Computed values

Pt2As in #194 by DFT-r2SCAN => worst-axis ρ_0λ 16.0 ×10⁻¹⁶ Ω m²
NbAt2Cl2 in Immm by r²SCAN+rVV10 => principal EFG component V_zz at the Nb site -3.30 ×10²¹ V/m², Nb-site field-gradient asymmetry parameter 0.75, absolute value of the nuclear quadrupole coupling constant of niobium 25.5 MHz, highest-frequency Nb NQR line 4.05 MHz, principal EFG component V_zz at the Cl site 4.69 ×10²¹ V/m², Cl-site field-gradient asymmetry parameter 0.23
Ta5Ru3 in Cmmm, 99Ru Mössbauer spectrum by DFT-r2SCAN => average Mössbauer isomer shift (IS) referenced to ruthenium metal -0.01 mm/s
Sr3La3Ge4 in #38 by DFT-r2SCAN => minimum Ge–Ge interatomic distance 2.55 Å, nearest-neighbour Sr–Ge distance 3.22 Å, nearest-neighbour La–Ge distance 3.26 Å
BaTa2As2 in #139 by DFT-r2SCAN => E_form -0.78 eV per atom
MoPd5 in #189 by DFT-r2SCAN => volume per atom 14.8 Å³ per atom
AgCu(BF4)2 in #164 by DFT-r2SCAN => average Bader charge of Ag 0.86 e, average Bader charge of Cu 0.89 e, average Bader charge of B 2.52 e, average Bader charge of F -0.85 e
Sc2CoNi in Amm2 by DFT-r2SCAN => E_form -0.26 eV per atom
HfPd14Cu in #123 by DFT-r2SCAN => interband part of Im ε(ω) at a photon energy of 0.5 eV 100, interband part of Im ε(ω) at a photon energy of 0.75 eV 70, interband part of Im ε(ω) at a photon energy of 1 eV 50, interband part of Im ε(ω) at a photon energy of 1.25 eV 40, interband part of Im ε(ω) at a photon energy of 1.5 eV 31, interband part of Im ε(ω) at a photon energy of 2 eV 18
ZrNiSi2 in #71 by DFT-r2SCAN => abs. cross section per particle volume (small sphere in water, 400–700 nm) 12 μm²/μm³, abs. cross section per particle volume (small sphere in water, 700–1350 nm) 4.8 μm²/μm³
SrPt3As in #99 by DFT-r2SCAN => nearest-neighbour Pt–As distance 2.36 Å, nearest-neighbour Sr–Pt distance 3.07 Å
Rb2SrMgH6 in #225 by DFT-r2SCAN => principal EFG component V_zz at the Rb site 0.00 ×10²¹ V/m², principal EFG component V_zz at the Sr site 0.00 ×10²¹ V/m², principal EFG component V_zz at the Mg site 0.00 ×10²¹ V/m², principal EFG component V_zz at the H site 0.45 ×10²¹ V/m², H-site field-gradient asymmetry parameter 0.00, absolute value of the nuclear quadrupole coupling constant of hydrogen 0.031 MHz
CaMg3Ga2 in Immm by DFT-r2SCAN => shear elastic modulus 32.9 GPa, Young's modulus E 79.5 GPa, Poisson's ratio 0.21, calculated density 3.11 g/cm³, K 45.1 GPa, universal anisotropy factor A_U 0.24
Ba6Mg23 in #225 by DFT-r2SCAN (remark: metallic, and in good metals electrons carry most of the heat) => Pugh's ductility index (B/G) 1.48, longitudinal acoustic velocity 4.35 km/s, transverse sound velocity 2.60 km/s, mean sound speed 2.87 km/s, Debye temperature T_D 274 K, minimum lattice thermal conductivity κ_min 0.55 W m⁻¹ K⁻¹
In5S4 in #205 by r²SCAN+rVV10 => nearest-neighbour In–S distance 2.48 Å, minimum In–In interatomic distance 2.76 Å
Cu3MgNi4O12 in #204 by r²SCAN+U => volume per atom 9.0 Å³ per atom
C12H9Ag3As2N2O12 in #2 by r²SCAN+rVV10 => stiffness matrix element C45 3.0 GPa, stiffness matrix element C46 1.5 GPa, stiffness matrix element C56 -0.4 GPa
La2Fe2P2N in C2/m by DFT-r2SCAN => worst-axis ρ_0λ 58.2 ×10⁻¹⁶ Ω m²
(H3O)2KAlF6 in #205 by DFT-r2SCAN => stiffness matrix element C11 58.7 GPa, stiffness matrix element C12 23.4 GPa, stiffness matrix element C44 16.0 GPa
ScRe2O6 in #14 by DFT-r2SCAN => electronic DOS at the Fermi energy 0.33 per eV per atom
TmCu2Si2 in #139 by DFT-r2SCAN => plasma frequency 4.86 eV, v_F,rms 7.98 ×10⁵ m/s, figure of merit ρ_0λ 17.5 ×10⁻¹⁶ Ω m², minimum plasma frequency 4.53 eV, maximum Drude plasma frequency 5.02 eV, ρλ along the most favorable axis 17.0 ×10⁻¹⁶ Ω m²
La4Mg5Ge6 in #36 by DFT-r2SCAN => stiffness matrix element C11 128 GPa, stiffness matrix element C12 36.8 GPa, stiffness matrix element C13 32.9 GPa, stiffness matrix element C22 118 GPa, stiffness matrix element C23 25.0 GPa, stiffness matrix element C33 119 GPa
La2Ru5Ga9 in #139 by DFT-r2SCAN => electronic DOS at the Fermi energy 0.25 per eV per atom
CsSnSeS2 in #2 by r²SCAN+rVV10 => effective electron mass along a direction 15° from [010] 0.35 mₑ, electron effective mass in a direction tilted 13 degrees from the a axis 1.4 mₑ, m_e* (7° from c*) 2.0 mₑ